Calculated properties

We ran r2SCAN meta-GGA on CaMg$_5$Sn$_6$ [Immm] and found that its volume is 24.2 Å³ per atom.